First-principles data

formula	system	theory	remark	result
a-InGaZnO<sub>4</sub> at a low density of 4.75 g/cm³	Ga atom (bonded to 4 O at 1.76 to 1.89 Å), defect-free, melt-quenched sample 5	r2SCAN with semicore states	such values missed their lab check; a learned potential made the glass; the sign means little, as η is near 1	quadrupole coupling C_Q of ⁷¹Ga 28.1 MHz
a-In-Ga-O (cation ratio In:Ga = 1:5)	Ga atom (bonded to 4 O; to 5 O without the defect; 2.17 Å from the defect) at an O vacancy holding one H (charge -1; as H on metal; the missing O was bonded to 3 Ga; nearest metals Ga at 1.8 Å, Ga at 1.9 Å, Ga at 2.2 Å, Ga at 3.3 Å and Ga at 3.9 Å)	HSE06 on r2SCAN geometries	such values missed their lab check; a learned potential made the glass; metals trap two of the electrons, and in HSE06 such forms are almost never as stable as charge +1	quadrupole coupling C_Q of ⁷¹Ga 11.4 MHz
a-Ga-Zn-O (cation ratio Ga:Zn = 5:1)	Ga atom (bonded to 5 O at 1.83 to 2.18 Å), defect-free, melt-quenched sample 1	HSE06 on r2SCAN geometries	such values missed their lab check; a learned potential made the glass	quadrupole coupling C_Q of ⁷¹Ga 23.9 MHz
a-In-Ga-O (cation ratio In:Ga = 1:1)	Ga atom (bonded to 4 O at 1.81 to 1.86 Å) (the higher in coupling of 2 such), defect-free, melt-quenched sample 2	DFT-r2SCAN	such values missed their lab check; a learned potential made the glass	quadrupole coupling C_Q of ⁷¹Ga 11.2 MHz; field-gradient asymmetry η 0.23